First-principles data

Bi1 Li2 Rb1 in Fm-3m, cubic was studied in DFT (LDA), where its volume equals 24.6 Å³/atom.